Simulation summary

Al$_4$PSbAs$_2$ (space group I$\bar{4}$) (+1.6% (001) biaxial strain) was studied in PET-OMAD-S (machine-learned potential), where its V/N equals 24.0 Å³ per atom. Within DFT-PBEsol, the In-Sn compound In$_6$Sn (space group C2/m) is found to have a minimum distance from Sn to its nearest neighbors of 3.232 Å and a maximum distance from Sn to its first-shell neighbors of 3.435 Å. Mg$_3$ZnGe$_2$Si$_2$N$_8$ (space group P1) was studied in HSE06@PBE, where its calculated energy gap equals 4.60 eV. A sheet of TiSSe was studied in DFT-HSE06 (remark: doubtful: this k-mesh is coarse for a metal), where its work function φ equals 5.19 eV.